Crystal, Space group, System, Theory, Remark, E_surf [J m⁻²]
VMoSi (10-10), P-62m, 23.0 Å film, LDA, doubtful: it includes the strain energy of another functional's geometry, 2.96
Rb2PdH4 (100), P42/mnm, 5.8 Å film, r2SCAN, -, 0.21
BaTiF6, R-3m, "(11-20) surface, 11.1 Å film", r2SCAN, -, 0.27
NbMoCo4 (10-10), P-3m1, 4.0 Å film, HSE06, doubtful: it includes the strain energy of another functional's geometry, 2.53